Q: What does DFT (r2SCAN) give for La_Al with added H near the a-Al2O3/a-InGaZnO4 interface (1.1 Å from interface 1 on the amorphous Al2O3 side) (remark: one site in one model; includes a wider rearrangement of the stack; not checked against measurements)?
A: The hydrogen binding energy with respect to interstitial H 5.2 Å into amorphous Al2O3 (positive = bound), Fermi level at the valence-band maximum of amorphous InGaZnO4 is 0.45 eV, the E_bind (> 0 if bound) relative to interstitial H 5.2 Å into amorphous Al2O3, EF at mid-gap (a-InGaZnO4) is 0.45 eV and the E_bind (> 0 if bound) relative to interstitial H 5.2 Å into amorphous Al2O3, EF at CBM (a-InGaZnO4) is 0.45 eV.